Computed values

Compound & Symmetry & Method & Result \\
\hline
LiSn2F5 & Cc, monoclinic & r2SCAN shifted to the HSE06 gap & refractive index at 589 nm approximately along c* 1.81; principal refractive index at 589 nm (5° from a) 1.88; refractive index at 589 nm for light polarized along b 1.90 \\
BiGaTeO6 & P312, trigonal & r2SCAN shifted to the HSE06 gap & RI at 589 nm (polarization ⊥ c) 2.16; RI at 589 nm (along c) 2.17 \\
Gd(SeO4)Cl & C2/m, monoclinic & r2SCAN shifted to the HSE06 gap & refractive index at 589 nm for light polarized along b 1.76; RI at 589 nm (along c) 1.85; refractive index n at 589 nm for polarisation normal to (100) 1.88 \\
Mg2GeSe4 & Pnma, orthorhombic & r2SCAN shifted to the HSE06 gap & refractive index na at 589 nm 2.58; refractive index at 589 nm for light polarized along b 2.55; RI at 589 nm (along c) 2.73 \\
MnIn2F8 & C2/m, monoclinic & r2SCAN+U shifted to the HSE06 gap & refractive index at 589 nm for light polarized along b 1.52; n(589 nm) at 32° from c 1.52; principal refractive index at 589 nm (17° from a) 1.56 \\
NiGa2O4 & R3m, rhombohedral & r2SCAN+U shifted to the HSE06 gap & RI at 589 nm (polarization ⊥ c) 1.98; RI at 589 nm (along c) 1.99 \\
Cs3TbTm2Se6 & C2/m & r2SCAN+rVV10 shifted to the HSE06 gap & refractive index at 589 nm normal to the ab plane 2.36; refractive index at 589 nm for light polarized along b 2.45; refractive index na at 589 nm 2.45 \\
α-WCl6 & - & r2SCAN+rVV10 shifted to the HSE06 gap & RI at 589 nm (polarization ⊥ c) 2.71; RI at 589 nm (along c) 2.78 \\
Cu2InAlSeS3 & P1 & r2SCAN shifted to the HSE06 gap & refractive index at 589 nm approximately along c* 2.83; principal refractive index at 589 nm (14° from a) 2.86; real part of the refractive index at 589 nm with the electric field 17° off the b axis 2.88 \\
CaZr(PO4)2 & Pnma, orthorhombic & r2SCAN shifted to the HSE06 gap & refractive index na at 589 nm 1.75; refractive index at 589 nm for light polarized along b 1.70; RI at 589 nm (along c) 1.73 \\
NaZnInCl6 & P-31c, trigonal & r2SCAN+rVV10 shifted to the HSE06 gap & RI at 589 nm (polarization ⊥ c) 1.83; RI at 589 nm (along c) 1.80 \\
Eu2H3Cl & P-3m1 & r2SCAN shifted to the HSE06 gap & RI at 589 nm (polarization ⊥ c) 2.77; RI at 589 nm (along c) 2.62 \\